Calculated properties

Formula, Symmetry, Case, Method, Remark, "Binding energy (Vac(C)[+2] + Vac(Si)[-1] ⇌ (Vac(C)–Vac(Si))[+1], positive = bound) [eV]", "Binding energy (Vac(C)[+1] + Vac(Si)[-1] ⇌ (Vac(C)–Vac(Si))[0], positive = bound) [eV]", "Binding energy (Vac(C)[0] + Vac(Si)[-1] ⇌ (Vac(C)–Vac(Si))[-1], positive = bound) [eV]", "Binding energy (Vac(C)[0] + Vac(Si)[-2] ⇌ (Vac(C)–Vac(Si))[-2], positive = bound) [eV]", "Binding energy (Vac(C)[0] + Vac(Si)[-3] ⇌ (Vac(C)–Vac(Si))[-3], positive = bound) [eV]"
4H-SiC, P63mc, vacancy–vacancy complex (Vac(Si)–Vac(C)), hybrid DFT (HSE06), v_Si can rearrange into a lower defect, 3.27, 3.90, 3.67, 3.77, 3.39